Computed values

| Crystal | Symmetry | Theory | Remark | Formation energy [eV/atom] |
|---|---|---|---|---|
| monoclinic tantalum molybdenum selenide (TaMoSe4) | Cm | r2SCAN+SOC | doubtful: it includes the strain energy of another functional's geometry | -0.84 |
| LaZr2Ir2 | I4/mmm | BEEF-vdW | doubtful: it includes the strain energy of another functional's geometry | -0.77 |